compound & symmetry & system & theory & remark & result \\
\hline
ordered NbWS$_{2.5}$Te$_{1.5}$ & Pm, No. 6 & - & rev-vdW-DF2 & - & average DOS within approximately ±0.4 eV of the Fermi level 0.434 states/eV per atom \\
Ti$_{2}$Co$_{2}$Pd(100) surface & P4/mbm, No. 127 & 6.7 Å thick & PET-OMat-S (machine-learned potential) & - & surface energy per unit area 2.0 J/m2 \\
Ta$_{4}$Cr$_{3}$WN$_{4}$ & I4mm, No. 107 & - & MACE-MPA-0 (machine-learned potential) & - & v$_{t}$ (polycrystal) 2.873 km/s; Debye temperature (elastic) 425.6 K \\
CrN2 & P63/mmc & Nb substituting for Cr, 1 in 18 & revTPSS & doubtful: it includes the strain energy of another functional's geometry & substitutional energy 0.3 eV \\
stannite-type Cu$_{2}$ZnGeTe$_{4}$ & - & Co incorporated on the Cu sublattice (Co$_{Cu}$), 1 out of 8 & DFT-PBEsol & doubtful: the moment doesn't fit the electron count, so bands are partly filled on this k-mesh & total spin moment m$_{s}$ of the cell 1.444 μB; maximum local spin moment 1.245 μB \\
In$_{5}$Ga$_{2}$P$_{3}$Sb$_{4}$ & Cm, No. 8 & Si incorporated on the In sublattice (Si$_{In}$) (site 3 of 5), 1 out of 15 & DFT (LDA) & doubtful: it includes the strain energy of another functional's geometry & substitutional energy 0.7 eV \\
Rb3Ag3As2 & R-3m & - & DFT-PBEsol & - & formation energy -0.3 eV per atom \\
MgY$_{2}$HfO$_{6}$(010) surface & P2$_{1}$/c, No. 14 & 11.3 Å thick & DFT-PBEsol & - & surface energy per unit area 1.4 J/m2 \\
Ta$_{2}$SnTe$_{6}$ & C2/m, No. 12 & - & DFT (LDA) & - & volume per atom 27 A^3/atom \\
SrGaTaO$_{5}$ & C2/c, No. 15 & - & MACE-MPA-0+D3(BJ) (machine-learned potential) & - & volume per atom 14 A^3/atom \\
ordered Sn$_{0.5}$Ge$_{0.5}$S & P2$_{1}$/c, No. 14 & - & r2SCAN+rVV10 & - & volume per atom 23 A^3/atom \\
Ti$_{3}$Co & Cmcm, No. 63 & neutral missing Ti atom (v$_{Ti}$) (14-fold site), 24-atom host supercell, Co-rich regime & DFT-r2SCAN & - & formation energy 2.5 eV \\
potassium difluorophosphate (KPO$_{2}$F$_{2}$) & Pnma, No. 62 & As incorporated on the P sublattice (As$_{P}$), 1 out of 4 & SevenNet-0 (machine-learned potential) & - & substitutional energy 3.9 eV \\
RuPdGa$_{2}$ & Fm$\bar{3}$m, No. 225 & neutral Ga-on-Pd antisite defect (Ga$_{Pd}$), 32-atom supercell, referenced to the pure elements & MS0 & doubtful: it includes the strain energy of another functional's geometry & formation energy 2.6 eV \\
Pt2Ag3 & - & (110) film, about 9 Å thick ({210} on the underlying cubic axes), with Li for the outermost Ag & DFT-PBEsol & - & E$_{vac}$ − E$_{F}$ 4.3 eV \\
Rh$_{2}$AgAu$_{3}$Zn$_{6}$ & I4mm, No. 107 & - & AM05 & doubtful: it includes the strain energy of another functional's geometry & formation energy -0.3 eV per atom \\